Simulation summary

amorphous Al2O3 film surface with an areal OH density of 7.2/nm², reaction O-H* + SiCl4 → O-SiCl3* + HCl, 1.11 nm² supercell / r2SCAN+rVV10 (remark: this method missed its lab check on barriers; a lower path may exist; an adduct forms first, over the path's highest saddle; includes a surface proton's move; one patch of a glass that a learned potential made; other bonds change too; the slab has a lower form) / Ea from the adsorbed state: 0.20 eV
clean distorted cubic-phase TaN(100), inhibitor layer of ethanol (bound by EtOH → C2H5O* + ½ H2), 1.54 nm² supercell / RPBE//r2SCAN+rVV10 (remark: r2SCAN+rVV10 missed its lab check on layers' densities and losses; its electronic state is in doubt) / saturation uptake per unit area, until sites run out or further molecules gain over 0.9 eV less than the first: 6.5 molecules per nm²
amorphous HfO2 film surface with an areal OH density of 6.7/nm², reaction O-H* + Hf(NMe2)4 → O-Hf(NMe2)3* + HNMe2 (Hf(NMe2)4 = tetrakis(dimethylamido)hafnium) at a full inhibitor layer of pinacolborane (bound by HBpin + H* → BC6H12O2* + H2; 3.3 per nm²), less one molecule per cell,, 1.19 nm² supercell / HSE06-D3(BJ)//r2SCAN+rVV10 (remark: not checked against measurements; a surface atom is drawn up, over an unknown barrier; an unconfirmed saddle; one patch of a glass that a learned potential made) / ETS relative to the separated reactants: 2.07 eV / Ea from the adsorbed state: 3.06 eV / ΔETS, inhibited minus uninhibited surface, each at its best site: 4.13 eV
α-cristobalite SiO2(101) with 4.9 single silanols per nm², reaction Ru(tmm)(CO)3 → Ru(tmm)(CO)2* + CO (Ru(tmm)(CO)3 = tricarbonyl(trimethylenemethane)ruthenium) at a full inhibitor layer of (dimethylamino)trimethylsilane (bound by SiMe3(NMe2) + H* → SiC3H9* + C2H7N; 2.5 per nm²), 1.63 nm² cell / optB88-vdW//r2SCAN+rVV10 (remark: not checked against measurements) / ETS relative to the separated reactants: 1.92 eV / Ea from the adsorbed state: 2.54 eV / ΔETS, inhibited minus uninhibited surface, each at its best site: 1.02 eV / reaction energy from the separated reactants to the adsorbed products: 1.56 eV / overall energy change of reaction from isolated reactants to isolated products: 1.64 eV
amorphous WO3 with 4.1 OH per nm² (a model of tungsten's native oxide), reaction O-H* + Hf(NMe2)4 → O-Hf(NMe2)3* + HNMe2 (Hf(NMe2)4 = tetrakis(dimethylamido)hafnium) at a full inhibitor layer of 3-hexyne (bound by hexyne + H* → C6H11*; 2.7 per nm²), less one molecule per cell,, 1.46 nm² cell, gas at 10 Pa / transition-state theory on optB88-vdW//r2SCAN+rVV10 (remark: not checked against measurements; one patch of a glass that a learned potential made; other bonds change too; with estimated vibrations) / Ea,des of the gaseous product at 250 °C (Arrhenius): 0.58 eV / log10 of the desorption rate constant of the gaseous product in s⁻¹ at 250 °C: 11.5
pristine Si–Co–Si trilayer-terminated CoSi2(111), reaction Ru(tmm)(CO)3 → Ru(tmm)(CO)2* + CO* (with further changes of bonds; Ru(tmm)(CO)3 = tricarbonyl(trimethylenemethane)ruthenium), 1.10 nm² supercell, gas pressure 10 Pa / transition-state theory on rev-vdW-DF2//r2SCAN+rVV10 (remark: this method missed its lab check on sticking probabilities; a higher saddle may lie on the way; a lower path may exist; a lower, reacted state exists; includes a rearrangement of the surface; the adsorbed molecule has a nearly broken bond) / Arrhenius activation energy of the reaction from the adsorbed state at 250 °C: 1.04 eV / decadic logarithm of the rate coefficient in s⁻¹ for reaction out of the adsorbed state at 250 °C: 3.5 / base-10 logarithm of the per-site forward rate in s⁻¹ at 250 °C, assuming no reverse reaction: 3.4
pristine Pt(111), bis(acetylacetonato)dioxomolybdenum adsorbed, 1.67 nm² supercell / RPBE//r2SCAN+rVV10 (remark: not checked against measurements; its electronic state is in doubt) / E_ads of the molecule (negative = bound): 1.92 eV
pristine W(110), (cyclopentadienyl)tris(dimethylamido)hafnium adsorbed on a full inhibitor layer of 1-octanethiol (bound by OctSH → C8H17S* + ½ H2; 6.1 per nm²), 1.48 nm² supercell, gas pressure 10 Pa / transition-state theory on optB88-vdW//r2SCAN+rVV10 (remark: not checked against measurements; with estimated vibrations) / log10 θ_mol,eq (fractional, non-reactive) at 250 °C: -9.4
TiN(111), with a full layer of O in the places of the next N, and H on one O in three, carrying the product of O-H* + CoCp2 → O-Co(C5H5)* + CpH, H2 adsorbed, 0.93 nm² supercell / transition-state theory on rev-vdW-DF2//r2SCAN+rVV10 (remark: not checked against measurements; the precursor's own reaction is doubtful) / Arrhenius activation energy for molecular desorption (250 °C): 0.02 eV / log10 k_des (k_des in s⁻¹) for desorption of the intact molecule at 150 °C: 12.4 / log10 k_des (k_des in s⁻¹) for desorption of the intact molecule at 250 °C: 12.5 / log10 k_des (k_des in s⁻¹) for desorption of the intact molecule at 350 °C: 12.5 / log10 k_des (k_des in s⁻¹) for desorption of the intact molecule at 450 °C: 12.5
bare TiC(100), reaction HfCp(NMe2)3 → Hf(C5H5)(NMe2)2* + NMe2* (HfCp(NMe2)3 = (cyclopentadienyl)tris(dimethylamido)hafnium), 1.21 nm² cell / r2SCAN+rVV10 (remark: not checked against measurements) / reaction energy from the separated reactants to the adsorbed products: -2.02 eV
pristine Ru(0001), reaction C5H14NSi* → CH2* + C4H12NSi* at a full inhibitor layer of (dimethylamino)trimethylsilane (bound by SiMe3(NMe2) → SiC5H14N* + ½ H2; 1.9 per nm²), 1.57 nm² supercell / transition-state theory on r2SCAN+rVV10 (remark: this method missed its lab check on layers' densities and losses; a lower path may exist; with estimated vibrations) / forward Arrhenius activation energy at 250 °C: 0.24 eV / logarithmic forward prefactor log10(νf/s⁻¹) at 250 °C: 12.9 / log10(kf/s⁻¹) at 250 °C: 10.6 / base-10 logarithm of the per-site forward rate in s⁻¹ at 250 °C, assuming no reverse reaction: 10.6
pristine Rh(111), reaction C5H14NSi* → CH2* + C4H12NSi* at a full inhibitor layer of (dimethylamino)trimethylsilane (bound by SiMe3(NMe2) → SiC5H14N* + ½ H2; 2.0 per nm²), 0.99 nm² supercell / transition-state theory on r2SCAN+rVV10 (remark: this method missed its lab check on layers' densities and losses; r2SCAN+rVV10's magnetism here may be an artefact; the products may lie far above their lowest places; with estimated vibrations) / log10 of the reverse rate constant in s⁻¹ at 250 °C: 6.5
Si0.5Ge0.5(100)-(2×1) slab with one H adsorbed on each atom of the surface dimers, reaction Si-H* + Hf(NEtMe)4 → Si-Hf(NEtMe)3* + HNEtMe (Hf(NEtMe)4 = tetrakis(ethylmethylamido)hafnium), 1.22 nm² supercell / HSE06-D3(BJ)//r2SCAN+rVV10 (remark: r2SCAN+rVV10 missed its lab check on barriers; one random arrangement of the alloy) / ETS relative to the separated reactants: -0.44 eV
pristine Mo(110), reaction [C4H9S]* + Ta(NtBu)(NMe2)3 → NMe2* + [C4H9S]Ta(NtBu)(NMe2)2 (Ta(NtBu)(NMe2)3 = (tert-butylimido)tris(dimethylamido)tantalum) at a full inhibitor layer of butanethiol (bound by BuSH → C4H9S* + ½ H2; 5.9 per nm²), 1.54 nm² supercell / rev-vdW-DF2//r2SCAN+rVV10 (remark: not checked against measurements; a surface atom is drawn up, over an unknown barrier; an inhibitor lifts off the surface, over an unknown barrier; from a constrained structure, not a true saddle) / ETS relative to the separated reactants: 8.41 eV / Ea from the adsorbed state: 8.96 eV
wurtzite CoO(0001) with 5.7 bridging OH per nm² (a model of cobalt's native oxide), carrying the product of Ru(dmbd)(CO)3 → Ru(dmbd)(CO)2* + CO, reaction Ru(dmbd)(CO)2* + H2 → RuH(CO)2(dmbd·H)*, 1.40 nm² supercell / r2SCAN+rVV10 (remark: not checked against measurements) / Ea from the adsorbed state: 1.42 eV / ETS relative to the separated reactants: 1.31 eV / annealed-surface reaction energy, separated reactants to adsorbed products: -0.24 eV
amorphous Si3N4 surface with 4.3 NH2 nm⁻² and 4.3 NH nm⁻², Mo(CO)6 adsorbed on a full inhibitor layer of octylphosphonic acid (bound by OctPO3H2 + NH2* → PC8H18O3* + NH3; 4.3 per nm²), less one molecule per cell,, 1.16 nm² supercell / transition-state theory on r2SCAN+rVV10 (remark: not checked against measurements; one patch of a glass that a learned potential made; the reference layer relaxed to a lower form; the slab has a lower form; with estimated vibrations) / Arrhenius activation energy for molecular desorption (250 °C): 0.38 eV / log10 of the prefactor of molecular desorption in s⁻¹ at 250 °C: 16.4 / log10 k_des (k_des in s⁻¹) for desorption of the intact molecule at 150 °C: 11.9 / log10 k_des (k_des in s⁻¹) for desorption of the intact molecule at 250 °C: 12.8
OH-terminated hexagonal La2O3(0001) at a coverage of 10.0 OH nm⁻², reaction O-H* + MoO2Cl2 → O-MoOCl2(OH)*, 1.20 nm² supercell / rev-vdW-DF2//r2SCAN+rVV10 (remark: r2SCAN+rVV10 missed its lab check on barriers; a higher saddle may lie on the way; includes a surface proton's move; other bonds change too; the saddle may be that of another motion; the slab has a lower form; the surface has many forms, and lower ones may exist) / Ea from the adsorbed state: 0.89 eV
bare Cu(111), reaction HfCp2Me2 → HfC11H13* + CH3* (HfCp2Me2 = bis(cyclopentadienyl)dimethylhafnium) at a full inhibitor layer of acetic acid (bound by AcOH → C2H3O2* + ½ H2; 6.7 per nm²), less one molecule per cell,, 1.48 nm² cell / r2SCAN+rVV10 (remark: not checked against measurements; the inhibitors move aside, over an unknown barrier) / reaction energy from the separated reactants to the adsorbed products: -0.49 eV
bare Ir(111), tetrakis(dimethylamido)hafnium adsorbed on a full inhibitor layer of (dimethylamino)trimethylsilane (bound by SiMe3(NMe2) → SiC5H14N* + ½ H2; 1.9 per nm²), less one molecule per cell,, 1.59 nm² cell, gas at 10 Pa / transition-state theory on rev-vdW-DF2//r2SCAN+rVV10 (remark: not checked against measurements; with estimated vibrations) / log10 θ_mol,eq (fractional, non-reactive) at 250 °C: 0.0
Cu2O(100) with 5.6 bridging OH per nm² (a model of copper's native oxide), reaction Si(nPr)(OMe)3 → Si(nPr)(OMe)2* + OMe* (with one of the surface's OH pulled off it and onto the Si in the product's settled form, so that the unit has no bond to the surface; Si(nPr)(OMe)3 = trimethoxy(propyl)silane), 1.43 nm² cell, gas at 10 Pa / transition-state theory on r2SCAN+rVV10 (remark: this method missed its lab check on sticking probabilities; a lower path may exist; a product has no bond to the surface, and might desorb; the product can fall back, so it assumes a further step that takes 1 s; with estimated vibrations) / log10 of the net rate per site in s⁻¹ at 150 °C, for this reaction in the absence of competing ones: -4.4 / log10 of the net rate per site in s⁻¹ at 250 °C, for this reaction in the absence of competing ones: -6.0 / log10 of the net rate per site in s⁻¹ at 350 °C, for this reaction in the absence of competing ones: -7.9 / log10 of the net rate per site in s⁻¹ at 450 °C, for this reaction in the absence of competing ones: -9.2
Si(100)-(2×1) with one Si–OH and one Si–H per dimer and all Si–OH sites along the same edge of the row, HfCl4 adsorbed on a full inhibitor layer of (dimethylamino)trimethylsilane (bound by SiMe3(NMe2) + H* → SiC3H9* + C2H7N; 3.4 per nm²), less one molecule per cell,, 1.18 nm² supercell, gas pressure 10 Pa / transition-state theory on optB88-vdW//r2SCAN+rVV10 (remark: not checked against measurements; with estimated vibrations) / log10 θ_mol,eq (fractional, non-reactive) at 250 °C: -3.7
amorphous InGaZnO4 film surface with an areal OH density of 6.9/nm², reaction Mo(PhEt)2 → Mo(PhEt)* + PhEt (Mo(PhEt)2 = bis(ethylbenzene)molybdenum), 1.16 nm² supercell, gas pressure 10 Pa / transition-state theory on HSE06-D3(BJ)//r2SCAN+rVV10 (remark: r2SCAN+rVV10 missed its lab check on sticking probabilities; a lower path may exist; an electron probably moves on adsorption; crowded by its periodic images; one patch of a glass that a learned potential made; the slab has a lower form) / log10 of the net rate per site in s⁻¹ at 150 °C, for this reaction in the absence of competing ones: -8.9 / log10 of the net rate per site in s⁻¹ at 250 °C, for this reaction in the absence of competing ones: -6.5 / log10 of the net rate per site in s⁻¹ at 350 °C, for this reaction in the absence of competing ones: -5.6 / log10 of the net rate per site in s⁻¹ at 450 °C, for this reaction in the absence of competing ones: -4.9
hydroxylated rutile SnO2(110), with 4.7 terminal OH and 4.7 bridging OH per nm², reaction O-H* + MoF6 → O-MoF5* + HF, 1.29 nm² cell, gas at 10 Pa / transition-state theory on HSE06-D3(BJ)//r2SCAN+rVV10 (remark: r2SCAN+rVV10 missed its lab check on sticking probabilities; a lower path may exist; a proton moves first, over the path's highest saddle; other bonds change too; sensitive to the slab's thickness) / log10 of the reverse rate constant in s⁻¹ at 250 °C: 10.1 / decadic logarithm of the reaction probability per incident molecule at 250 °C: -1.1
bare WC(0001), ending in W, MoCl5 adsorbed on a full inhibitor layer of (dimethylamino)trimethylsilane (bound by SiMe3(NMe2) → SiC4H12N* + CH3*; 1.1 per nm²), 0.88 nm² cell / transition-state theory on optB88-vdW//r2SCAN+rVV10 (remark: not checked against measurements; with estimated vibrations) / Arrhenius activation energy for molecular desorption (400 °C): 3.44 eV / log10 k_des (k_des in s⁻¹) for desorption of the intact molecule at 250 °C: -14.1 / log10 k_des (k_des in s⁻¹) for desorption of the intact molecule at 400 °C: -6.7 / log10 k_des (k_des in s⁻¹) for desorption of the intact molecule at 550 °C: -2.0